[WC] MoSe12W3 [P4mm] (remark: doubtful: it includes the strain energy of another functional's geometry): energy of formation = 0.21 eV per atom